Calculated properties

Formula & Space group & Functional & Calculated E_g [eV] \\
\hline
CeSn3S8 & Pm-3m & HSE12s & 0.00 \\